Calculated properties

monoclinic SnInCdBr$_5$ (C2/c, No. 15)
functional: r2SCAN+rVV10
electric field gradient V$_{zz}$ at Sn: -5.99 ×10²¹ V/m²
asymmetry parameter of the electric field gradient at Sn: 0.08

orthorhombic SnRu$_4$Hf$_3$ (Pmmm, No. 47)
functional: r²SCAN
44 component of the elastic stiffness tensor in Voigt notation: 139 GPa
55 component of the elastic stiffness tensor in Voigt notation: 102 GPa
66 component of the elastic stiffness tensor in Voigt notation: 101 GPa

C2H8NO5P (P21/c)
functional: r2SCAN+rVV10
atomic volume: 8.8 A^3/atom

trigonal Bi$_2$AuNi (P-3m1, No. 164)
functional: r²SCAN
shear modulus μ: 26.3 GPa
E-modulus: 71.8 GPa
Poisson coefficient: 0.37
mass density: 12.4 g cm⁻³
modulus of hydrostatic compression: 89.2 GPa
A^U: 0.69